Simulation summary

Compound  Symmetry  System  Functional  Mean atomic volume [Å³/atom]
HfW₂GeO₈  P4/mmm  -  DFT-PBEsol  10.1
In₄NAs₃  Pmm2  +2% biaxial strain in the (010) plane  DFT (LDA)  24.4